DFT results

We ran PBEsol on HSE06 geometries on a nitrogen–silicon defect pair (N_Ge–Si_Ge) in germanium (Ge) (at the measured lattice, charge 0, spin 1/2, about Cs symmetry, nucleus: Ge with 3 Ge at 2.44 to 2.45 Å, with the most spin) (remark: the isotropic part lacks core polarization) and found that its isotropic hyperfine coupling A_iso of the ⁷³Ge nucleus is -88.2 MHz and its ⁷³Ge anisotropic hf coupling A_aniso (A∥ = A_iso + 2A_aniso) is -14.4 MHz.